{"compound": "ScZrRuPt", "space_group": "F-43m", "system": "+2% biaxial strain in the (001) plane", "method": "r2SCAN meta-GGA", "density [g/cm³]": 10.21, "mean distance to the nearest neighbour [Å]": 2.839, "shortest distance from Ru to its first shell of neighbours [Å]": 2.839, "longest distance from Ru to its first shell of neighbours [Å]": 2.839, "strain normal to the (001) plane [%]": -3.346}